Computed values

Within LDA, a neutral Si vacancy in TaSiTe in P4/nmm (24-atom cell) is found to have a density of states within about 0.4 eV of the Fermi level of 0.517 states/eV per atom. The (10-10) surface of ScAg3Zn2 in P63/mmc (11.6 Å film) was studied in r2SCAN+D3(BJ)-ATM, where its surface energy equals 1.4 J/m². Within HISS, Zr substituting for Nb in Nb2V3Rh in P63/mmc (1 in 12) is found to have a density of states within about 0.4 eV of the Fermi level of 0.636 states/eV per atom. A (001)-oriented surface of VSn in I4/mmm, tetragonal (7.4 Å film) was studied in HSE06, where its calculated band gap equals 0.0 eV. The (100) surface of ZrAl2Si in I4/mmm (5.7 Å film) was studied in GGA-PBEsol, where its work function equals 4.5 eV. Within HSE06, a (110)-oriented surface of CsYHgSe3 in Cmcm, orthorhombic (4.1 Å film) is found to have a surface energy of 0.4 J/m². Within r2SCAN+D3(BJ)-ATM, the (100) surface of ScNb2Si2 in P4/mbm (6.9 Å film) is found to have a work function of 3.9 eV. Within HSE06, a (110)-oriented surface of Rb2CaBr4 in C2/m, monoclinic (8.2 Å film) is found to have a mean distance to the nearest neighbour of 2.970 Å, a distance between the film's outermost nuclei of 7.159 Å and a shortest distance between two atoms of 2.802 Å. A (110)-oriented surface of KBaSb in F-43m, cubic (8.6 Å film) was studied in PET-MAD-S 1.6 (machine-learned potential), where its surface energy equals 0.4 J/m². As substituting for Si (next to 5 Hf, 3 Pd and 1 Si) in Hf2PdSi2 in C2/m (1 in 12) was studied in BEEF-vdW, where its density of states within about 0.4 eV of the Fermi level equals 0.426 states/eV per atom. Within MACE-MPA-0 (machine-learned potential), Ga2Ti2O7 in P21/c, monoclinic is found to have a bulk modulus of 70 GPa. A (110)-oriented surface of Ti2MnIn in P4/mmm, tetragonal (8.5 Å film) was studied in HSE06 (remark: doubtful: it includes the strain energy of another functional's geometry), where its surface energy equals 1.9 J/m². Br_Se (next to 1 Mo and 2 W) in W2TiMoSe8 in Pmm2, orthorhombic (1 in 16) was studied in r2SCAN+rVV10, where its lattice constant a equals 3.337 Å, its lattice constant b equals 12.81 Å, its lattice constant c equals 5.820 Å, its mean distance from the doped site to its 3 nearest neighbours equals 2.611 Å and its change in volume per atom equals -1.074 %. Within HSE06, Ir substituting for Mg in akimotoite (MgSiO3) in R-3 (1 in 14) (remark: doubtful: it includes the strain energy of another functional's geometry) is found to have a substitution energy of 8.0 eV. P_i[0] in ordered GaP0.375As0.25Sb0.375 in P3m1, trigonal (48-atom cell, from the pure elements) was studied in GGA-PBEsol, where its formation energy equals 1.8 eV. Within HSE06, a (100)-oriented surface of LaFeIrSi2 in I-4m2, tetragonal (12.2 Å film) is found to have a density of states within about 0.2 eV of the Fermi level of 0.342 states/eV per atom, a spin polarisation near the Fermi level of 28.64 % and a largest spin moment on one atom of 2.892 μB.